Computed values

## N-decorated O vacancy near the interface of amorphous Al2O3 on amorphous InGa3Zn2O8, in the amorphous Al2O3, 5.2 Å away from interface 1
HISS results
remark: one site in one model; shallow levels aren't counted
most stable defect charge state with the Fermi energy at the amorphous InGa3Zn2O8 valence-band edge: 3 e
stable charge state at the CBM of amorphous InGa3Zn2O8: -1 e

## gas-phase dissociative ionization e⁻ + AlMe2(CF3) → AlMe2⁺ + CF3 + 2 e⁻
PBE0-D3(BJ)//ωB97X-D3(BJ) results
remark: not checked against measurements
reaction threshold energy from thermochemistry at 0 K: 9.51 eV

## Dy-doped Pbcn HfO2 (6.25 cat.% Dy) with compensating O vacancies on 1.56% of O sites, zero pressure, one Hf30Dy2O63 SQS
HSE06 on r2SCAN+rVV10 geometries results
remark: not checked against measurements; 4f levels left out
HOMO energy relative to the polar Pca2_1 phase, anion-aligned: -0.29 eV
ΔE_CBM vs polar Pca21 phase (anion alignment): -0.21 eV

## Si32P4O74 supercell representing PSG with Si/P = 8, one CO2 molecule, at the bottleneck of one simulation cell, centered 2.02 Å from the nearest atom of the unperturbed glass, shortest guest–host contact C···O 2.46 Å
transition-state theory on r2SCAN+rVV10 results
remark: not checked against measurements; the glass is a bond-switching model; bonds of the glass change; what the saddle joins is unconfirmed; the barrier is only a lower bound for its path; uncertain by an order of magnitude or more; a real film may be far more permeable
log_10 of the 200 °C dilute-gas permeability through that cell, expressed in mol s⁻¹ m⁻¹ Pa⁻¹: -26.0
log_10 of the 400 °C dilute-gas permeability through that cell, expressed in mol s⁻¹ m⁻¹ Pa⁻¹: -23.0
log_10 of the 900 °C dilute-gas permeability through that cell, expressed in mol s⁻¹ m⁻¹ Pa⁻¹: -19.8

## antipolar o-ZrO2 (001) film (Pbca, freestanding, 6 cation layers thick), indexed using lattice parameters 10.1, 5.3 and 5.1 Å, applied biaxial strain of +3%, nothing adsorbed
LDA on r2SCAN+rVV10 geometries results
remark: not checked against measurements
surface energy (mean of both faces, relative to the equally strained crystal): 1.73 J/m2
excess energy over the strain-free bulk monoclinic polymorph (P21/c): 667.9 meV per cation
parent-crystal energy at the film's strain, referenced to the bulk monoclinic P21/c phase at zero strain: 161.1 meV per cation
magnitude of the vacuum-level step across the film: 0.00 eV

## gaseous AlMe2(OCH2CF3)
PBE0-D3(BJ) results
permanent dipole moment: 2.27 D
E(HOMO): -7.87 eV
theoretical energy difference between the LUMO and the HOMO: 7.32 eV
ZPE: 312.0 kJ/mol
standard molar entropy at 298 K: 461 J/(mol K)
wavenumber of the strongest IR-active mode in the harmonic approximation: 1221 cm-1

## amorphous oxide with a metal composition of In:Ga:Zn = 2:2:1, O atom (bonded to 1 In and 2 Ga at 1.86 to 2.14 Å), defect-free quenched configuration #6
LAK on r2SCAN geometries results
remark: such values missed their lab check; a learned potential made the glass
nuclear quadrupole coupling constant C_Q of ¹⁷O: 3.10 MHz

## gaseous GaMe2F, name: fluorodimethylgallium
ωB97X-D3(BJ) results
gallium–carbon distance (centre to ligand): 1.951 Å
distance between the gallium and fluorine atoms: 1.780 Å
carbon–gallium–carbon angle: 135 degrees
C–Ga–F angle: 112 degrees

## the reaction Al(CH3CH(CH2)CH3)2(Cp)* → Al(CH3CH(CH2)CH3)2* + (Cp)* on Al-terminated Al3Ti(110)
RPBE//rev-vdW-DF2 results
apparent activation barrier, referenced to the gas-phase reactant: 1.01 eV

## a free-standing (001) film of 3 cation layers cut from θ (C2/m) Al2O3, indexed on a 11.8 × 2.9 × 5.6 Å cell, bare
PBEsol on r2SCAN+rVV10 geometries results
remark: not checked against measurements
surface energy (mean of both faces): 1.94 J/m2
energy relative to the bulk α (corundum, R-3c) phase: 785.3 meV per cation
energy of the crystal that it was cut from relative to the bulk α (corundum, R-3c) phase: 94.7 meV per cation
magnitude of the vacuum-level step across the film: 0.59 eV

## α-Ti (P63/mmc), B migration by the interstitial mechanism, path: the lowest for long-range travel within one plane
RPBE results
migration energy ΔEm: 1.19 eV

## rutile-phase TiO2, monodomain P1 film, (101) orientation, epitaxially clamped to WO2, axes of the rutile aristotype, constant-strain response at 0 K
PBEsol results
remark: the same calculation in r2SCAN+rVV10 missed its lab check; undoped rutile TiO2 comes out much too soft
Tr(ε_static)/3: 98.3
out-of-plane ε(0): 102
total (electronic + ionic) dielectric constant along a: 69.9
total (electronic + ionic) dielectric constant along b: 77.3
c-axis static dielectric constant: 148

## the reaction Ni(EtCp)2(g) + Al(CH3)3(g) → NiAl(s) + 2 cyclo[C(CHCH3)CHCHCHCH](g) + 3/8 CH3CCH(g) + H2(g) + 15/8 CH4(g)
RPBE//rev-vdW-DF2 results
remark: this method missed its lab check, putting depositions too far uphill
electronic contribution to the reaction energy: -0.46 eV
ΔG_rxn (200 °C, each gas at 1 bar): -2.60 eV
ΔG_rxn (300 °C, each gas at 1 bar): -2.99 eV
ΔG_rxn (400 °C, each gas at 1 bar): -3.38 eV

## amorphous Ga-Zn oxide (Ga:Zn = 1:1), O atom (bonded to 1 Ga and 2 Zn; to 2 Ga and 1 Zn without the defect; 3.40 Å from the defect) at an O vacancy (charge +2; the missing O was bonded to 1 Ga and 3 Zn; nearest metals Ga at 2.1 Å, Zn at 2.2 Å, Zn at 2.2 Å, Zn at 2.2 Å and Ga at 3.0 Å)
r2SCAN results
remark: not checked against measurements; a learned potential made the glass; includes a lasting rearrangement of the glass; without the cell's charged background, about 0.2 eV higher per unit of positive charge; with the core hole its sign may differ
initial-state oxygen 1s core-electron binding energy minus its mean value in the film without defects: -0.12 eV
O 1s binding energy shift in the initial-state approximation, relative to the same atom without the defect: -0.54 eV

## Si3N4(0001) (β phase, NH2: 6.0 nm⁻², NH: 6.0 nm⁻²), O atom (in C2F3O2, which has no bond to the surface; bonded to C; accepting an H bond from N; one of 2 alike) of reacted CF3COOH (split into C2F3O2 (with no bond to the surface) and H (on N)), at a coverage of 0.67/nm²
HSE06 ΔSCF on r2SCAN+rVV10 geometries results
remark: not checked against measurements; other products may be lower
chemical shift ΔEb of the oxygen 1s binding energy relative to oxygen bonded to carbon in CF3COOH vapour: -4.36 eV

## gaseous HNEtMe, name: ethylmethylamine
r2SCAN-D4//ωB97X-D3(BJ) results
ionization energy (adiabatic): 7.80 eV

## reaction Ti(C6H6)* → Ti* + C6H6* on Si-terminated C54-TiSi2(111)
harmonic transition-state theory on r2SCAN+rVV10//rev-vdW-DF2 results
remark: the same calculation in rev-vdW-DF2 missed its lab check on barriers; only an estimate, as no saddle converged
log10 kf(200 °C) in s⁻¹: -2.9
log10 kf(300 °C) in s⁻¹: -0.1
log10 kf(400 °C) in s⁻¹: 2.0
base-10 logarithm of the per-site reverse rate constant in s⁻¹ at 300 °C and unit coverages: 11.7

## wurtzite Al0.67Sc0.33N with substitutional Mg (4.17% of cations) and substitutional O (4.17% of anions), zero pressure, one Al30Sc16Mg2N46O2 SQS
PBEsol results
open-circuit longitudinal sound velocity along the c axis: 8.29 km s⁻¹

## freestanding (0001)-oriented film of wurtzite GaN (P63mc, 10 cation layers thick), pristine surface
r2SCAN+rVV10 results
remark: not checked against measurements; the relaxation didn't fully converge
mean cation–N bond length for 4-coordinate N on the positively polarized surface: 1.96 Å
average Bader charge of N_4c on the P+ surface: -1.59 e

## pseudomorphic Pd on W(100), 3 monolayers
r2SCAN+rVV10 results
remark: the slab's magnetism may be an artefact
Φ: 4.74 eV
d_min(first layer–W_sub): 2.64 Å
mean Bader charge per first-layer atom: -0.43 e
unsigned Hirshfeld spin moment per atom in the outermost layer: 0.00 μ_B
Ed − EF of the surface layer: -1.56 eV

## 4 ML MoSe2 with layer sequence (AbA)(BcB)(CaC)(BcB), registry given bottom first, anions in caps
optB86b-vdW results
remark: not checked against measurements
theoretical band gap: 0.96 eV

## amorphous oxide with a metal composition of In:Ga:Zn = 10:1:1, O atom (bonded to 4 In; 3.49 Å from the defect) at interstitial H (charge -1; as a hydroxyl; nearest metals In at 2.6 Å, In at 2.6 Å, In at 2.8 Å, In at 2.9 Å and In at 3.0 Å)
HSE06 on r2SCAN geometries results
remark: such values missed their lab check; a learned potential made the glass; it may ionize in a larger cell; metals trap two of the electrons, and in HSE06 such forms are almost never as stable as charge +1; includes a lasting rearrangement of the glass
nuclear quadrupole coupling constant C_Q of ¹⁷O: -1.83 MHz

## regular Si-N bond near the interface of nitrided SiO2 on Si(001), 1.5 Å into the amorphous SiO2 from interface 1, total charge 0, reaction: Si-N + H2 → Si-H + H-N
RPBE results
remark: one path at one site in one model; may include a change elsewhere in the stack; not checked against measurements
barrier height for the reverse reaction: 1.73 eV

## Mg + Cr system (two neutral atoms in free space), spin treatment: unrestricted, state: lowest found
scalar-relativistic r2SCAN results
expectation value of S² at a separation of 1 Å: 6.01
expectation value of S² at a separation of 1.1 Å: 6.03
expectation value of S² at a separation of 1.2 Å: 2.35
expectation value of S² at a separation of 1.3 Å: 6.36
expectation value of S² at a separation of 1.4 Å: 6.45
expectation value of S² at a separation of 1.5 Å: 6.54

## SiCl4/hydroxylated wz-ZnO(0001) with a bridging OH coverage of 5.6 nm⁻², coverage 0.92 per nm², reacted: split into SiCl3 (on O) and Cl (on Zn), 1 Si-Cl bond opened
RPBE-D3//r2SCAN+rVV10 results
remark: not checked against measurements; the slab has an unscreened polarization field; other products may be lower
reactive adsorption energy relative to the gas-phase molecule (negative = exothermic): -3.33 eV

## antipolar Pbca phase of ZrO2 with Yb substituted on 18.8% of the cation sites and 4.69% of the O sites vacant for charge compensation, zero pressure, one Zr26Yb6O61 SQS
HSE06 on r2SCAN+rVV10 geometries results
remark: not checked against measurements; a more distorted form of the stress-free antipolar phase is lower; 4f levels left out
theoretical band gap (counting any defect levels): 5.21 eV

## the gas-phase ion-pair formation e⁻ + SiF2(OiPr) → SiF2⁻ + OiPr⁺ (rearranged) + e⁻
CCSD(T)//ωB97X-D3(BJ) results
remark: not checked against measurements
reaction threshold energy from thermochemistry at 0 K: 8.38 eV

## gas-phase reaction Hf(NMe2)3(hfac) → Hf(NMe2)3 + hfac, hfac: hexafluoroacetylacetonato
PBE0-D3(BJ) results
smallest Hf-O interatomic distance to the leaving ligand in the reactant: 2.196 Å
largest Hf-O separation between the centre and the leaving ligand in the reactant: 2.199 Å
sum of Wiberg-Mayer bond orders to the leaving ligand: 0.82
Bader fragment charge of the leaving ligand before dissociation: -0.80 e
De (frozen fragment geometries): 619 kJ/mol

## cyclo-[CH2CHCHCHCHCH] on Si-terminated Mo5Si3(110)
RPBE//rev-vdW-DF2 results
remark: the same calculation in rev-vdW-DF2 missed its lab check
formation energy ΔEf with respect to gaseous CH4 and H2: 7.50 eV

## amorphous HfO2 with 6.7 OH per 100 Å² of surface, reaction O-H* + Ru(EtCp)2 → O-Ru(EtCp)* + EtCpH (Ru(EtCp)2 = bis(ethylcyclopentadienyl)ruthenium) at a full inhibitor layer of trimethoxy(propyl)silane (bound by Si(nPr)(OMe)3 + H* → SiC5H13O2* + CH4O; 2.5 per nm²), less one molecule per cell,, 10 Pa gas pressure, 1.19 nm² cell
transition-state theory on ωB97M-V//r2SCAN+rVV10 results
remark: not checked against measurements; a surface atom is drawn up, over an unknown barrier; an unconfirmed saddle; one patch of a glass that a learned potential made; the separated products may be too high; with estimated vibrations
log10(r_net / s⁻¹) per site at 150 °C, competing reactions neglected: -35.1
log10(r_net / s⁻¹) per site at 250 °C, competing reactions neglected: -27.9
log10(r_net / s⁻¹) per site at 350 °C, competing reactions neglected: -23.4

## clean (110) facet of W, reaction AlMe3 → AlMe2* + Me* (AlMe3 = trimethylaluminium) at a full inhibitor layer of (dimethylamino)trimethylsilane (bound by SiMe3(NMe2) → SiC5H14N* + ½ H2; 2.0 per nm²), 1.48 nm² supercell
r2SCAN+rVV10 results
remark: not checked against measurements
ΔE_rxn (separated reactants → adsorbed products): -1.59 eV

## hexagonal aluminum nitride (No. 186), cleavage along a (10-10) plane doped with Y at Al sites, wurtzite phase, Y areal density 1.62 nm⁻², i.e. 1 per 4 in-plane primitive cells, no net charge, cleavage between atomic layers separated by 1.79 Å, mixed Al/N termination on each side
r2SCAN results
remark: on a k-mesh that may miss the band edges
theoretical bandgap at a rigid opening displacement of 0.25 Å: 4.50 eV
theoretical bandgap at a rigid opening displacement of 0.45 Å: 4.16 eV
theoretical bandgap at a rigid opening displacement of 0.65 Å: 3.76 eV
theoretical bandgap at a rigid opening displacement of 0.9 Å: 3.20 eV
theoretical bandgap at a rigid opening displacement of 1.4 Å: 2.32 eV
theoretical bandgap at a rigid opening displacement of 2.2 Å: 1.64 eV